Computed values

bare (110)-oriented tantalum surface, ordered monolayer of the carboxylic acid C7H6O2 (R-COOH → RCOO* + ½ H2, R = phenyl), 4.35 molecules per nm², 2 per cell | optB88-vdW on rev-vdW-DF2 geometries (remark: this kind of calculation missed its lab check; such changes were mostly too negative; noisy by about 0.05 eV; a carboxylate has bent over, and binds through its carbon too) | change in work function on coating: -1.09 eV
hydroxylated wurtzite ZnO(0001), with 5.6 bridging OH per nm², ordered monolayer of the aminosilane C14H16F17NSi (O-H* + R-SiMe2(NMe2) → O-SiMe2R* + HNMe2, R = 1H,1H,2H,2H-perfluorodecyl), 2.77 molecules per nm², 1 per cell | BEEF-vdW on rev-vdW-DF2 geometries (remark: this kind of calculation missed its lab check; the polar slab has an unscreened field; such changes were mostly too negative) | change in work function on coating (the step in the vacuum level, with no band bending): 1.86 eV
bare (100)-oriented copper surface, ordered monolayer of the phosphonic acid C6H6F9O3P (R-PO(OH)2 → RPO3H* + ½ H2, R = 1H,1H,2H,2H-perfluorohexyl), 3.16 molecules per nm², 1 per cell | rev-vdW-DF2 (remark: this kind of calculation missed its lab check; such changes were mostly too negative) | change in work function on coating: -0.38 eV
bare rutile SnO2(110), ordered monolayer of the phosphonic acid C12H24F3O3P (R-PO(OH)2 → RPO3H* + H*, R = 12,12,12-trifluorododecyl, H* on a surface anion), 4.66 molecules per nm², 2 per cell | rev-vdW-DF2 (remark: this kind of calculation missed its lab check; sensitive to the slab's thickness; such changes were mostly too negative; not every molecule is bonded to the surface) | change in work function on coating (the step in the vacuum level, with no band bending): -0.25 eV
adsorbate-free AlN(10-10), ordered monolayer of the carboxylic acid C3H6O2 (R-COOH → RCOO* + H*, R = ethyl, H* on a surface anion), 2.59 molecules per nm², 2 per cell | rev-vdW-DF2 (remark: this kind of calculation missed its lab check; such changes were mostly too negative) | change in work function on coating (the step in the vacuum level, with no band bending): -1.63 eV
bare rutile TiO2(110), ordered monolayer of the phosphonic acid C4H11O3P (R-PO(OH)2 → RPO3H* + H*, R = butyl, H* on a surface anion), 5.23 molecules per nm², 2 per cell | r2SCAN+rVV10 on rev-vdW-DF2 geometries (remark: this kind of calculation missed its lab check; sensitive to the slab's thickness; such changes were mostly too negative; not every molecule is bonded to the surface; protons moved, so the layer isn't quite the equation's product) | change in work function on coating (the step in the vacuum level, with no band bending): -1.66 eV
bare (0001)-oriented ruthenium surface, ordered monolayer of the carboxylic acid C7H5F9O2 (R-COOH → RCOO* + ½ H2, R = 1H,1H,2H,2H-perfluorohexyl), 2.27 molecules per nm², 1 per cell | BEEF-vdW on rev-vdW-DF2 geometries (remark: this kind of calculation missed its lab check; such changes were mostly too negative) | change in work function on coating: -0.60 eV
bare (111)-oriented gold surface, ordered monolayer of the alcohol C12H26O (R-OH → RO* + ½ H2, R = dodecyl), 3.92 molecules per nm², 2 per cell | BEEF-vdW on rev-vdW-DF2 geometries (remark: this kind of calculation missed its lab check; such changes were mostly too negative; without the herringbone reconstruction) | change in work function on coating: -0.55 eV
bare β-Mo2N(001), ordered monolayer of the phosphonic acid C12H27O3P (R-PO(OH)2 → RPO3H* + ½ H2, R = dodecyl), 3.69 molecules per nm², 2 per cell | optB88-vdW on rev-vdW-DF2 geometries (remark: this kind of calculation missed its lab check; r2SCAN+rVV10's magnetism here may be an artefact; such changes were mostly too negative; noisy by about 0.05 eV; protons moved, so the layer isn't quite the equation's product) | change in work function on coating: -1.13 eV
adsorbate-free ZrN(100), ordered monolayer of the thiol C12H26S (R-SH → RS* + ½ H2, R = dodecyl), 3.82 molecules per nm², 2 per cell | optB88-vdW on rev-vdW-DF2 geometries (remark: this kind of calculation missed its lab check; such changes were mostly too negative; noisy by about 0.05 eV) | change in work function on coating: 0.99 eV
bare (111)-oriented rhodium surface, ordered monolayer of the phosphonic acid C18H39O3P (R-PO(OH)2 → RPO3H* + ½ H2, R = octadecyl), 4.02 molecules per nm², 1 per cell | BEEF-vdW on rev-vdW-DF2 geometries (remark: this kind of calculation missed its lab check; such changes were mostly too negative) | change in work function on coating: -1.62 eV
bare (111)-oriented iridium surface, ordered monolayer of the thiol C10H5F17S (R-SH → RS* + ½ H2, R = 1H,1H,2H,2H-perfluorodecyl), 2.24 molecules per nm², 1 per cell | BEEF-vdW on rev-vdW-DF2 geometries (remark: this kind of calculation missed its lab check; such changes were mostly too negative) | change in work function on coating: -0.37 eV
bare tetragonal SrTiO3(001), TiO2-ended, ordered monolayer of the sulfonic acid C12H26O3S (R-SO3H → RSO3* + H*, R = dodecyl, H* on a surface anion), 3.3 molecules per nm², 1 per cell | optB88-vdW on rev-vdW-DF2 geometries (remark: this kind of calculation missed its lab check; such changes were mostly too negative) | change in work function on coating (the step in the vacuum level, with no band bending): -1.12 eV
bare (110)-oriented tungsten surface, ordered monolayer of the phosphonic acid C11H23O3P (R-PO(OH)2 → RPO3H* + ½ H2, R = undec-10-enyl), 3.54 molecules per nm², 1 per cell | BEEF-vdW on rev-vdW-DF2 geometries (remark: this kind of calculation missed its lab check; such changes were mostly too negative) | change in work function on coating: -1.92 eV
adsorbate-free NiAl(110), ordered monolayer of the thiol C11H25NS (R-SH → RS* + ½ H2, R = 11-aminoundecyl), 4.33 molecules per nm², 1 per cell | BEEF-vdW on rev-vdW-DF2 geometries (remark: this kind of calculation missed its lab check; such changes were mostly too negative) | change in work function on coating: -2.36 eV
adsorbate-free TiN(100), ordered monolayer of the alcohol C10H5F17O (R-OH → RO* + ½ H2, R = 1H,1H,2H,2H-perfluorodecyl), 3.2 molecules per nm², 2 per cell | rev-vdW-DF2 (remark: this kind of calculation missed its lab check; such changes were mostly too negative) | change in work function on coating: 0.82 eV
hydroxylated m-HfO2(-111) surface, 2.3 terminal OH groups and 2.3 bridging OH groups per nm², ordered monolayer of the silanetriol C18H40O3Si (O-H* + R-Si(OH)3 → O-Si(OH)2R* + H2O, R = octadecyl), 2.29 molecules per nm², 1 per cell | BEEF-vdW on rev-vdW-DF2 geometries (remark: this kind of calculation missed its lab check; such changes were mostly too negative; the silanes aren't cross-linked; protons moved, so the layer isn't quite the equation's product; includes a rearrangement of the surface) | change in work function on coating (the step in the vacuum level, with no band bending): -1.28 eV
bare (111)-oriented platinum surface, ordered monolayer of the alkyne C12H5F17 (R-C≡CH → RCC* + ½ H2, R = 1H,1H,2H,2H-perfluorodecyl), 2.5 molecules per nm², 1 per cell | r2SCAN+rVV10 on rev-vdW-DF2 geometries (remark: this kind of calculation missed its lab check; such changes were mostly too negative) | change in work function on coating: -0.68 eV
clean monoclinic ZrO2(-111), ordered monolayer of the sulfonic acid C6H6O3S (R-SO3H → RSO3* + H*, R = phenyl, H* on a surface anion), 4.51 molecules per nm², 2 per cell | optB88-vdW on rev-vdW-DF2 geometries (remark: this kind of calculation missed its lab check; such changes were mostly too negative) | change in work function on coating (the step in the vacuum level, with no band bending): -1.38 eV
bare Ni(111), ordered monolayer of the thiol C12H26S (R-SH → RS* + ½ H2, R = dodecyl), 5.5 molecules per nm², 2 per cell | optB88-vdW on rev-vdW-DF2 geometries (remark: this kind of calculation missed its lab check; such changes were mostly too negative; noisy by about 0.05 eV; not fully relaxed) | change in work function on coating: -1.69 eV
rutile GeO2, clean (110) surface, ordered monolayer of the phosphonic acid C12H27O3P (R-PO(OH)2 → RPO3H* + H*, R = dodecyl, H* on a surface anion), 3.74 molecules per nm², 2 per cell | rev-vdW-DF2 (remark: this kind of calculation missed its lab check; sensitive to the slab's thickness; such changes were mostly too negative) | change in work function on coating (the step in the vacuum level, with no band bending): -2.05 eV
fully OH-capped 4H-SiC(0001) surface, one OH per topmost Si, ordered monolayer of the aminosilane C12H29NSi (O-H* + R-SiMe2(NMe2) → O-SiMe2R* + HNMe2, R = octyl), 3.05 molecules per nm², 1 per cell | rev-vdW-DF2 (remark: this kind of calculation missed its lab check; on the hexagonally stacked one of this polytype's two terraces; such changes were mostly too negative; the uncoated slab has two close forms, which differ in work function) | change in work function on coating (the step in the vacuum level, with no band bending): -0.08 eV
bare (111)-oriented aluminum surface, ordered monolayer of the sulfonic acid C18H38O3S (R-SO3H → RSO3* + ½ H2, R = octadecyl), 4.84 molecules per nm², 1 per cell | rev-vdW-DF2 (remark: this kind of calculation missed its lab check; such changes were mostly too negative; a thicker slab binds a little more weakly) | change in work function on coating: -1.94 eV
adsorbate-free RuAl(110), ordered monolayer of the carboxylic acid C11H5F17O2 (R-COOH → RCOO* + ½ H2, R = 1H,1H,2H,2H-perfluorodecyl), 2.28 molecules per nm², 2 per cell | BEEF-vdW on rev-vdW-DF2 geometries (remark: this kind of calculation missed its lab check; r2SCAN+rVV10's magnetism here may be an artefact; such changes were mostly too negative) | change in work function on coating: -0.37 eV
diamond(111) fully terminated by H, one H per top-layer C atom, ordered monolayer of the alkyne C10H18 (C-H* + R-C≡CH → C-CH=CHR*, R = octyl), 5.21 molecules per nm², 2 per cell | BEEF-vdW on rev-vdW-DF2 geometries (remark: this kind of calculation missed its lab check; such changes were mostly too negative) | change in work function on coating (the step in the vacuum level, with no band bending): -0.38 eV
bare GaN(10-10), ordered monolayer of the thiol C11H24OS (R-SH → RS* + H*, R = 11-hydroxyundecyl, H* on a surface anion), 4.06 molecules per nm², 2 per cell | BEEF-vdW on rev-vdW-DF2 geometries (remark: this kind of calculation missed its lab check; such changes were mostly too negative) | change in work function on coating (the step in the vacuum level, with no band bending): -0.85 eV
bare (0001)-oriented cobalt surface, ordered monolayer of the carboxylic acid C13H23F3O2 (R-COOH → RCOO* + ½ H2, R = 12,12,12-trifluorododecyl), 3.17 molecules per nm², 1 per cell | optB88-vdW on rev-vdW-DF2 geometries (remark: this kind of calculation missed its lab check; such changes were mostly too negative; noisy by about 0.05 eV) | change in work function on coating: -0.56 eV
bare Mo(110), ordered monolayer of the carboxylic acid C12H25NO2 (R-COOH → RCOO* + ½ H2, R = 11-aminoundecyl), 4.09 molecules per nm², 2 per cell | r2SCAN+rVV10 on rev-vdW-DF2 geometries (remark: this kind of calculation missed its lab check; such changes were mostly too negative; a carboxylate has bent over, and binds through its carbon too) | change in work function on coating: -1.84 eV
adsorbate-free RuO2(110), ordered monolayer of the alcohol C4H10O (R-OH → RO* + H*, R = butyl, H* on a surface anion), 2.55 molecules per nm², 1 per cell | rev-vdW-DF2 (remark: this kind of calculation missed its lab check; r2SCAN+rVV10's magnetism here may be an artefact; such changes were mostly too negative; without spin, though the layer may be magnetic) | change in work function on coating: -0.97 eV
bare WC(0001), ending in W, ordered monolayer of the carboxylic acid C13H26O2 (R-COOH → RCOO* + ½ H2, R = dodecyl), 5.47 molecules per nm², 2 per cell | optB88-vdW on rev-vdW-DF2 geometries (remark: this kind of calculation missed its lab check; such changes were mostly too negative; noisy by about 0.05 eV; a carboxylate has bent over, and binds through its carbon too) | change in work function on coating: -1.17 eV
bare β-Ga2O3(010), ordered monolayer of the sulfonic acid C8H18O3S (R-SO3H → RSO3* + H*, R = octyl, H* on a surface anion), 1.46 molecules per nm², 1 per cell | r2SCAN+rVV10 on rev-vdW-DF2 geometries (remark: this kind of calculation missed its lab check; such changes were mostly too negative) | change in work function on coating (the step in the vacuum level, with no band bending): -0.73 eV
H-terminated Ge(111) (one H per surface Ge atom), ordered monolayer of the alkyne C20H38 (Ge-H* + R-C≡CH → Ge-CH=CHR*, R = octadecyl), 3.61 molecules per nm², 1 per cell | rev-vdW-DF2 (remark: this kind of calculation missed its lab check; such changes were mostly too negative) | change in work function on coating (the step in the vacuum level, with no band bending): -0.86 eV